r²SCAN predicts that a Zn atom (bonded to 4 O; 3.91 Å from the defect) (the higher in shift of 2 such) at an O vacancy (charge +2; the missing O was bonded to 1 Ga and 3 Zn; nearest metals Ga at 2.1 Å, Zn at 2.3 Å, Zn at 2.4 Å, Zn at 2.5 Å and Zn at 3.2 Å) in amorphous GaZnO_x (Ga/Zn = 1/2) (remark: not checked against measurements; a learned potential made the glass; without the cell's charged background, about 0.2 eV higher per unit of positive charge; with the core hole its sign may differ) has an initial-state Zn 1s core-level shift (CLS) from the mean Zn binding energy in the defect-free film of 0.36 eV and an initial-state chemical shift of the Zn 1s XPS binding energy from the same atom's defect-free value of 0.26 eV.
r²SCAN gives a Zn atom (bonded to 5 O; 2.90 Å from the defect) at an O vacancy holding one H (charge -1; as H on metal; the missing O was bonded to 2 In, 1 Ga and 1 Zn; nearest metals Ga at 1.6 Å, In at 2.1 Å, In at 2.2 Å, Zn at 2.9 Å and Zn at 3.0 Å) in amorphous oxide with a metal composition of In:Ga:Zn = 3:2:1 (remark: not checked against measurements; a learned potential made the glass; it may ionize in a larger cell; metals trap two of the electrons, and in HSE06 such forms are almost never as stable as charge +1; without the cell's charged background, about 0.2 eV higher per unit of positive charge; with the core hole its sign may differ) an initial-state Zn 1s core-level shift (CLS) from the mean Zn binding energy in the defect-free film of -0.19 eV and an initial-state chemical shift of the Zn 1s XPS binding energy from the same atom's defect-free value of -0.20 eV.
r²SCAN gives a Zn atom (bonded to 4 O; 2.39 Å from the defect) at an O vacancy holding one H (charge -1; as H on metal; the missing O was bonded to 2 Ga and 2 Zn; nearest metals Ga at 1.6 Å, Ga at 2.1 Å, Zn at 2.4 Å, Zn at 3.3 Å and Zn at 3.4 Å) in amorphous Ga-Zn oxide (Ga:Zn = 2:1) (remark: not checked against measurements; a learned potential made the glass; metals trap two of the electrons; includes a lasting rearrangement of the glass; without the cell's charged background, about 0.2 eV higher per unit of positive charge; with the core hole its sign may differ) an initial-state Zn 1s core-level shift (CLS) from the mean Zn binding energy in the defect-free film of 0.53 eV and an initial-state chemical shift of the Zn 1s XPS binding energy from the same atom's defect-free value of 0.25 eV.
r²SCAN predicts that a Zn atom (bonded to 4 O; 2.77 Å from the defect) at interstitial H (charge +1; as a hydroxyl; nearest metals Zn at 2.2 Å, Zn at 2.4 Å, Ga at 2.4 Å, In at 2.7 Å and Zn at 2.8 Å) in amorphous oxide with a metal composition of In:Ga:Zn = 1:3:6 (remark: not checked against measurements; a learned potential made the glass; without the cell's charged background, about 0.2 eV higher per unit of positive charge; with the core hole its sign may differ) has an initial-state Zn 1s core-level shift (CLS) from the mean Zn binding energy in the defect-free film of -0.29 eV and an initial-state chemical shift of the Zn 1s XPS binding energy from the same atom's defect-free value of 0.01 eV.
r²SCAN predicts that a Zn atom (bonded to 4 O; 3.49 Å from the defect) at an O vacancy holding two H (charge 0; as two H on metals; the missing O was bonded to 1 Ga and 3 Zn; nearest metals Zn at 1.6 Å, Ga at 2.0 Å, Zn at 2.2 Å, Zn at 2.3 Å and Ga at 3.3 Å) in amorphous Ga-Zn oxide (Ga:Zn = 1:5) (remark: not checked against measurements; a learned potential made the glass; with the core hole its sign may differ) has an initial-state Zn 1s core-level shift (CLS) from the mean Zn binding energy in the defect-free film of 0.05 eV and an initial-state chemical shift of the Zn 1s XPS binding energy from the same atom's defect-free value of -0.12 eV.
r²SCAN gives a Zn atom (bonded to 3 O and 1 H; to 4 O without the defect; 1.72 Å from the defect) at an O vacancy holding one H (charge +1; as H on metal; the missing O was bonded to 1 Ga and 3 Zn; nearest metals Zn at 1.8 Å, Zn at 2.0 Å, Zn at 2.3 Å, Ga at 2.9 Å and Zn at 3.4 Å) in amorphous oxide with a metal composition of In:Ga:Zn = 2:1:3 (remark: not checked against measurements; a learned potential made the glass; without the cell's charged background, about 0.2 eV higher per unit of positive charge; with the core hole its sign may differ) an initial-state Zn 1s core-level shift (CLS) from the mean Zn binding energy in the defect-free film of 0.41 eV and an initial-state chemical shift of the Zn 1s XPS binding energy from the same atom's defect-free value of 0.49 eV.
r²SCAN predicts that a Zn atom (bonded to 4 O; 3.81 Å from the defect) at an O vacancy (charge 0; the missing O was bonded to 4 Zn; nearest metals Zn at 1.6 Å, Zn at 1.7 Å, Zn at 1.8 Å, Zn at 1.8 Å and Ga at 3.5 Å) in amorphous In-Ga-Zn oxide (In:Ga:Zn = 1:1:4) (remark: not checked against measurements; a learned potential made the glass; with the core hole its sign may differ) has an initial-state Zn 1s core-level shift (CLS) from the mean Zn binding energy in the defect-free film of 0.00 eV and an initial-state chemical shift of the Zn 1s XPS binding energy from the same atom's defect-free value of -0.06 eV.
r²SCAN gives a Zn atom (bonded to 4 O; 3.12 Å from the defect) at interstitial H (charge -1; as a hydroxyl; nearest metals Zn at 2.4 Å, Zn at 2.4 Å, Zn at 2.5 Å, Zn at 2.6 Å and Zn at 2.6 Å) in amorphous InZnO_x (In/Zn = 1/5) (remark: not checked against measurements; a learned potential made the glass; it may ionize in a larger cell; metals trap two of the electrons, and in HSE06 such forms are almost never as stable as charge +1; includes a lasting rearrangement of the glass; without the cell's charged background, about 0.2 eV higher per unit of positive charge; with the core hole its sign may differ) an initial-state Zn 1s core-level shift (CLS) from the mean Zn binding energy in the defect-free film of 0.27 eV and an initial-state chemical shift of the Zn 1s XPS binding energy from the same atom's defect-free value of 0.09 eV.
r²SCAN predicts that a Zn atom (neighbours O at 1.97, 2.04, 2.07 and 2.16 Å; H at 1.73 Å; nearest metal In at 2.99 Å; 1.52 Å from the defect) at an O vacancy holding one H (charge -1; as H on metal; the missing O was bonded to 1 In, 1 Ga and 1 Zn; nearest metals Zn at 1.5 Å, In at 2.1 Å, Ga at 2.5 Å, Zn at 3.3 Å and Zn at 3.4 Å) in amorphous oxide with a metal composition of In:Ga:Zn = 5:1:3 (remark: not checked against measurements; a learned potential made the glass; it may ionize in a larger cell; metals trap two of the electrons, and in HSE06 such forms are almost never as stable as charge +1; without the cell's charged background, about 0.2 eV higher per unit of positive charge; with the core hole its sign may differ) has an initial-state Zn 1s core-level shift (CLS) from the mean Zn binding energy in the defect-free film of -0.25 eV and an initial-state chemical shift of the Zn 1s XPS binding energy from the same atom's defect-free value of -0.18 eV.
r²SCAN predicts that a Zn atom (bonded to 4 O; 3.59 Å from the defect) at two interstitial H from a split H2 (charge 0; as one H on metal and a hydroxyl; the metals nearest to either H are Zn at 1.9 Å, In at 1.9 Å, Ga at 2.4 Å, In at 2.5 Å and Zn at 3.2 Å) in amorphous InGaZnO<sub>4</sub> with a low mass density of 4.75 g cm⁻³ (remark: not checked against measurements; a learned potential made the glass; with the core hole its sign may differ) has an initial-state Zn 1s core-level shift (CLS) from the mean Zn binding energy in the defect-free film of -0.09 eV and an initial-state chemical shift of the Zn 1s XPS binding energy from the same atom's defect-free value of -0.17 eV.
r²SCAN predicts that a Zn atom (neighbours O at 1.93, 1.98, 2.23 and 2.36 Å; H at 1.69 Å; nearest metal Zn at 2.74 Å; 1.69 Å from the defect) at interstitial H (charge -1; as H on metal; nearest metals Zn at 1.7 Å, Zn at 1.7 Å, Zn at 2.8 Å, Zn at 3.1 Å and Ga at 3.2 Å) in amorphous GaZnO_x (Ga/Zn = 1/1) (remark: not checked against measurements; a learned potential made the glass; usually not the lowest form at this charge; without the cell's charged background, about 0.2 eV higher per unit of positive charge; with the core hole its sign may differ) has an initial-state Zn 1s core-level shift (CLS) from the mean Zn binding energy in the defect-free film of 0.20 eV and an initial-state chemical shift of the Zn 1s XPS binding energy from the same atom's defect-free value of -0.17 eV.
r²SCAN predicts that a Zn atom (bonded to 4 O and 1 H; to 4 O without the defect; 1.75 Å from the defect) at an O vacancy with one H 4.8 Å away (charge -1; as H on metal; the missing O was bonded to 1 In and 2 Zn; the metals nearest to the vacant site are In at 1.4 Å, Zn at 2.0 Å, Zn at 2.5 Å, Zn at 3.1 Å and Zn at 3.3 Å) in amorphous In-Ga-Zn oxide (In:Ga:Zn = 1:1:2) (remark: not checked against measurements; a learned potential made the glass; metals trap two of the electrons, and in HSE06 such forms are almost never as stable as charge +1; without the cell's charged background, about 0.2 eV higher per unit of positive charge; with the core hole its sign may differ) has an initial-state Zn 1s core-level shift (CLS) from the mean Zn binding energy in the defect-free film of 0.57 eV and an initial-state chemical shift of the Zn 1s XPS binding energy from the same atom's defect-free value of 0.51 eV.